GdCo2Ni4Si4 (Amm2)
functional: r²SCAN
shear modulus of elasticity: 94 GPa
Young's modulus: 242 GPa

Li7Cd4Al2P7 (P1)
functional: r²SCAN
shear modulus of elasticity: 43 GPa
Young's modulus: 103 GPa